## wurtzite AlN (P63mc), Sc on Al's site next to Zr on Al's site, charge -1, spin 1, about Cs symmetry, nucleus: Al with 4 N at 1.84 to 1.90 Å, 3.19 Å from the atom with the most spin, mean of 2 alike
r²SCAN on HSE06 geometries results
remark: the isotropic part lacks core polarization
isotropic ²⁷Al HFCC: 3.44 MHz
²⁷Al anisotropic hyperfine constant b (A∥ = a + 2b): 0.40 MHz

## α-aluminium oxide (#167), mercury substituting for aluminum, charge +1, spin 1, about C3 symmetry, nucleus: Al with 6 O at 1.83 to 2.03 Å, 2.82 Å from the atom with the most spin
r²SCAN on HSE06 geometries results
remark: the isotropic part lacks core polarization
isotropic ²⁷Al HFCC: -5.54 MHz
²⁷Al anisotropic hyperfine constant b (A∥ = a + 2b): 0.24 MHz